Calculated properties

Calculations on chalcopyrite magnesium silicon arsenide (space group I-42d) with PBE+D3 yield an average volume per atom of 23.7 A^3/atom.
With PBEsol, we obtain for AlB2 (space group P6/mmm) (-3% biaxial strain in the (0001) plane) a lattice parameter a of 2.911 Å, a lattice constant c of 3.278 Å, a mass density of 3.355 g/cm3, a mean nearest-neighbour distance of 1.903 Å, a shortest center-to-vertex distance in the Al coordination polyhedron of 2.348 Å and a first-shell Al bond distance (max.) of 2.348 Å. As measured, unstrained AlB2 (P6/mmm) has a = 3.005, c = 3.245 Å and a density of 3.19 g/cm³ (298 K).
Calculations on monoclinic HfWO5 (space group Pm) ([010]–[001] shear strain: +1.2%) with PBEsol yield an electron effective mass m* of 0.62 m0.
Calculations on rhombohedral HfCo3 (space group R-3m) with r2SCAN+rVV10 yield a DOS within ~0.4 eV of EF of 0.851 states/eV per atom, a spin polarization around the Fermi energy of -75.74 % and a max. atomic spin moment ms of 1.477 μB.
Calculations on PdAu2In3 (space group Cmmm) with PBE (remark: doubtful: it includes the strain energy of another functional's geometry) yield a formation enthalpy of -0.19 eV per atom.
With LDA, we obtain for rhombohedral In3GaO6 (space group R-3) (R-3 ordered phase, 12% dissimilar pairs) (remark: doubtful: it includes the strain energy of another functional's geometry) a formation enthalpy of -1.93 eV per atom.
Calculations on rhombohedral Ni2As2S3Se3 (space group R3) with r2SCAN+rVV10 yield an average volume per atom of 19.7 A^3/atom.
Calculations on Al4TeSe2S (space group P3) (+2% biaxial strain in the (0001) plane, other dimensions held) with PET-OMat-S+D3(BJ) (machine-learned potential) yield a strain energy of 6.676 meV atom⁻¹ and a mean in-plane stress σ∥ (positive = tensile) of 2.036 GPa.
Calculations on Na3MnCPO7 (space group P21/m) (+1.6% uniaxial strain along [010]) with LDA yield a net magnetization of 0.38 Bohr magnetons per atom.
With PW91, we obtain for rhombohedral In2Ga3Sb5 (space group R3m) a formation enthalpy of -0.14 eV per atom.
With r2SCAN, we obtain for tetragonal Hf2Au (space group I4/mmm) (remark: without LO-TO splitting) a highest optical phonon frequency at Γ of 169 cm-1.
Calculations on WSnSe4 (space group P-6m2) with rev-vdW-DF2 (remark: without LO-TO splitting) yield a highest optical phonon frequency at Γ of 273 cm-1.